Simulation summary

RuCu3Al4 in P4/mmm
functional: r²SCAN
mean density of states in a window of roughly ±0.2 eV centred on E_F: 0.347 states/eV per atom
G_VRH: 62.80 GPa
E_Hill: 166.1 GPa
stiffness matrix element C11: 274.8 GPa
stiffness matrix element C12: 51.39 GPa
stiffness matrix element C13: 139.3 GPa

La2PdZnSb2O2 in P-4m2
functional: r²SCAN
mean density of states in a window of roughly ±0.2 eV centred on E_F: 0.258 states/eV per atom

RhCo7 in Fm-3m, +4.5% biaxial strain in the (001) plane
functional: PBEsol
mean density of states in a window of roughly ±0.2 eV centred on E_F: 1.252 states/eV per atom
DOS spin polarization near E_F: -65.19 %
largest atomic spin magnetic moment: 1.795 μ_B
magnetocrystalline anisotropy energy (positive for an easy axis): -0.170 meV/atom
magneto-crystalline anisotropy energy (MAE) per volume (positive values favour an easy axis): -2.423 MJ/m³
m_L (most magnetic element): 0.069 μ_B

IrCo2Ni in I4/mmm
functional: OFR2
mean density of states in a window of roughly ±0.2 eV centred on E_F: 1.431 states/eV per atom
avg. Fermi velocity v_F: 2.761 10⁵ m/s

TaPt2Cu in P4/mmm
functional: PBEsol
mean density of states in a window of roughly ±0.2 eV centred on E_F: 0.555 states/eV per atom
avg. Fermi velocity v_F: 5.246 10⁵ m/s

FePd2Se2 in Ibam, -1.6% uniaxial strain along [010]
functional: HSE06
mean density of states in a window of roughly ±0.2 eV centred on E_F: 0.339 states/eV per atom
DOS spin polarization near E_F: 15.24 %
largest atomic spin magnetic moment: 2.829 μ_B

TaWSi in P-62m
functional: r²SCAN
mean density of states in a window of roughly ±0.2 eV centred on E_F: 0.302 states/eV per atom

TiHfTaSe6 in P3m1
functional: HSE06
mean density of states in a window of roughly ±0.2 eV centred on E_F: 0.276 states/eV per atom